Simulation summary

* ScCu2Ga on GaN(000-1): r²SCAN with HSE06 band edges (remark: this method failed its lab check) Schottky barrier to the conduction band 0.44 eV, Schottky barrier to the valence band 2.71 eV
* P-4m2 Ga2AsP(100) [zincblende (110)] on F-43m ZnSe(110): hybrid DFT (HSE06) (remark: not checked against measurements) VBM of Ga2AsP relative to ZnSe 0.77 eV, CBM of Ga2AsP relative to ZnSe 0.19 eV
* AgInS2 (101) [I-42d]/CuGaSe2 (101) [I-42d] heterostructure, fit 2: r²SCAN+rVV10 (remark: not checked against measurements) VBM of AgInS2 relative to CuGaSe2 -0.75 eV, CBM of AgInS2 relative to CuGaSe2 -0.53 eV
* InP (110) [F-43m]/Cs2PbCl6 (110) [Fm-3m] heterostructure: r²SCAN+rVV10 with HSE06 band edges VBM of InP relative to Cs2PbCl6 2.14 eV, CBM of InP relative to Cs2PbCl6 1.10 eV
* P21/m Ir4Si5(001) on P42/mnm MnF2(101): r²SCAN+rVV10 (remark: this method failed a lab check: work of separation) W_sep 1.10 J m-2
* F-43m ZnTe(110) on I-42d CuInTe2(110): r²SCAN+rVV10 with HSE06 band edges (remark: this method missed its lab check) CBM of ZnTe relative to CuInTe2 0.83 eV
* GaP (100) [F-43m]/LaScO3 (100) [Pnma] heterostructure: r²SCAN+rVV10 with HSE06 band edges VBM of GaP relative to LaScO3 3.03 eV, CBM of GaP relative to LaScO3 -0.59 eV
* Al/InAlAs2 (001): r²SCAN with HSE06 band edges (remark: this method failed a lab check: a barrier's change between two contacts on one III–V crystal; this method failed a lab check: a barrier's change between two nitrides or other such compounds on Si or Ge) Schottky barrier to the conduction band 0.62 eV, Schottky barrier to the valence band 0.74 eV
* amorphous Al2O3 with a crystalline Nb3Tl overlayer, interfacial oxygen 4.5 nm⁻²: DFT (r2SCAN) (remark: a learned potential made the glass; this method failed its lab check) effective metal work function 4.366 eV
* CuInSe2 (110) [I-42d]/CuGaTe2 (110) [I-42d] heterostructure: hybrid DFT (HSE06) (remark: this method missed its lab check) CBM of CuInSe2 relative to CuGaTe2 -0.96 eV
* Pm-3n V3Sn(100) on I4/mmm Ca4Bi2O(001): r²SCAN+rVV10 (remark: this method failed a lab check: work of separation) W_sep 1.73 J m-2
* CuInS2 (110) [I-42d]/Ga2AsP (100) [P-4m2] [zincblende (110)] heterostructure: r²SCAN+rVV10 with dielectric-dependent hybrid r²SCAN band edges (remark: not checked against measurements) VBM of CuInS2 relative to Ga2AsP -0.20 eV, CBM of CuInS2 relative to Ga2AsP -0.89 eV
* In0.1875Ga0.8125As0.4375Sb0.5625/ZnSe0.25Te0.75 heterostructure, (110) orientation, at the in-plane lattice constant of GaSb: HSE06 with spin–orbit coupling VBM of In0.1875Ga0.8125As0.4375Sb0.5625 relative to ZnSe0.25Te0.75 0.684 eV, theoretical energy gap of In0.1875Ga0.8125As0.4375Sb0.5625 0.161 eV, theoretical energy gap of ZnSe0.25Te0.75 1.607 eV
* MoSi2 (001) [I4/mmm] covered by PdSi (111) [Pnma]: r²SCAN+rVV10 W_sep 2.65 J m-2, shortest interatomic distance across the interface 2.23 angstrom, work function of PdSi minus that of MoSi2 0.11 eV
* Pm-3m Ni3Ge(110) on Fm-3m HfO2(110): r²SCAN+rVV10 (remark: this method failed a lab check: work of separation) W_sep 2.85 J m-2
* ZrNi2Ga/AlN (000-1): DFT (r2SCAN) interface energy 1.69 J m-2